Calculated properties

RPBE//rev-vdW-DF2 run on NH-covered Ir(100), 1.19 nm² of surface per periodic cell finished: mean formation energy per adsorbate at 13.4 per nm², against NH3(g) and H2(g) = 0.97 eV
rev-vdW-DF2 run on Ni overlayer of adatoms on Al-terminated Ni2Al3(10-11), 1.21 nm² of surface per periodic cell (remark: not checked against measurements; lies above a mixture of thinner and denser layers in rev-vdW-DF2) finished: E_f per adsorbate at 14.9 nm⁻² (average, referenced to bulk Ni) = -0.07 eV, E_f per adsorbate at 16.5 nm⁻² (average, referenced to bulk Ni) = -0.04 eV
RPBE//rev-vdW-DF2 run on C2H5 adsorbates on θ-CuAl2(101) with Al/Cu termination, 1.41 nm² of surface per periodic cell (remark: not checked against measurements) finished: mean formation energy per adsorbate at 0.7 per nm², against CH4(g) and H2(g) = 1.50 eV, mean formation energy per adsorbate at 2.1 per nm², against CH4(g) and H2(g) = 1.56 eV, mean formation energy per adsorbate at 3.6 per nm², against CH4(g) and H2(g) = 1.57 eV, mean formation energy per adsorbate at 4.3 per nm², against CH4(g) and H2(g) = 1.63 eV, mean formation energy per adsorbate at 5.0 per nm², against CH4(g) and H2(g) = 1.72 eV, mean formation energy per adsorbate at 6.4 per nm², against CH4(g) and H2(g) = 1.94 eV
RPBE//rev-vdW-DF2 run on rhodium (100) substrate carrying an adsorbed layer of atomic boron, 1.16 nm² of surface per periodic cell (remark: the surface itself rearranges; may be far too high, as forms that rebuild the surface were set aside; the thin slab's top layer has slid) finished: mean formation energy per adsorbate at 16.3 per nm², against BH3(g) and H2(g) = -1.68 eV, mean formation energy per adsorbate at 19.8 per nm², against BH3(g) and H2(g) = -1.61 eV, mean formation energy per adsorbate at 20.7 per nm², against BH3(g) and H2(g) = -1.57 eV
RPBE//rev-vdW-DF2 run on (0001) facet of Ti5Si3, Si/Ti-terminated, with adsorbed SiH, 1.44 nm² of surface per periodic cell (remark: not checked against measurements) finished: mean formation energy per adsorbate at 2.8 per nm², against SiH4(g) and H2(g) = -0.36 eV, mean formation energy per adsorbate at 6.9 per nm², against SiH4(g) and H2(g) = -0.43 eV, mean formation energy per adsorbate at 8.3 per nm², against SiH4(g) and H2(g) = -0.30 eV, mean formation energy per adsorbate at 11.1 per nm², against SiH4(g) and H2(g) = -0.13 eV, mean formation energy per adsorbate at 12.5 per nm², against SiH4(g) and H2(g) = -0.07 eV, mean formation energy per adsorbate at 14.6 per nm², against SiH4(g) and H2(g) = 0.00 eV
RPBE//rev-vdW-DF2 run on Al-terminated NiAl(100) slab with adsorbed acac, 1.49 nm² cell, acac: acetylacetonate (remark: not checked against measurements; a forced packing, past saturation) finished: coverage-dependent average formation energy per adsorbate, θ = 4.0 nm⁻², relative to CH4, H2O and H2 in the gas phase = 5.41 eV
r2SCAN+rVV10//rev-vdW-DF2 run on D0₂₃-ZrAl3(110) (Al-terminated) with an adlayer of Cl atoms, 1.47 nm² of surface per periodic cell (remark: not checked against measurements) finished: E_form per adsorbate (mean, 0.7 nm⁻², Cl2(g) reference) = -2.87 eV, E_form per adsorbate (mean, 2.7 nm⁻², Cl2(g) reference) = -2.76 eV, E_form per adsorbate (mean, 4.1 nm⁻², Cl2(g) reference) = -2.63 eV, E_form per adsorbate (mean, 5.4 nm⁻², Cl2(g) reference) = -2.57 eV, E_form per adsorbate (mean, 6.8 nm⁻², Cl2(g) reference) = -2.54 eV, E_form per adsorbate (mean, 8.2 nm⁻², Cl2(g) reference) = -2.48 eV
r2SCAN+rVV10//rev-vdW-DF2 run on an adlayer of Al(CH3) on Al/Cu-terminated η2-CuAl(001) (axes b < c < a), 1.23 nm² cell (remark: not checked against measurements; the surface itself rearranges; at best metastable in rev-vdW-DF2) finished: mean energy of formation per adsorbate from Al(s), CH4(g) and H2(g) at 11.4 per nm² = 0.69 eV
rev-vdW-DF2 run on I adlayer on the mixed Al/Ru-terminated RuAl(110) surface, 1.01 nm² of surface per periodic cell (remark: not checked against measurements) finished: E_form per adsorbate (mean, 6.9 nm⁻², I2(g) reference) = -1.82 eV, E_form per adsorbate (mean, 7.9 nm⁻², I2(g) reference) = -1.69 eV, E_form per adsorbate (mean, 8.9 nm⁻², I2(g) reference) = -1.38 eV